CoScTa (P4/nbm), cell parameters taken from TaNbCo by r²SCAN+rVV10 → mean density of states in a window of roughly ±0.4 eV centred on EF 1.051 states/eV per atom
Mo₃ReS₆Te₂ (Imm2), +1.5% biaxial strain parallel to (010), zero out-of-plane strain by rev-vdW-DF2 → mean density of states in a window of roughly ±0.4 eV centred on EF 0.326 states/eV per atom, strain energy per atom 5.095 meV atom⁻¹, half-trace of the in-plane stress tensor (compression negative) 2.834 GPa
AsBiK₆ (P6̄m2), -0.5% biaxial strain parallel to (101̄0) by PBEsol → volume per atom 40.2 Å³ per atom
AgCuO₃Sb (Pc), pressurized to 5 GPa by r²SCAN+D3(BJ) → computed minimum direct band gap 1.492 eV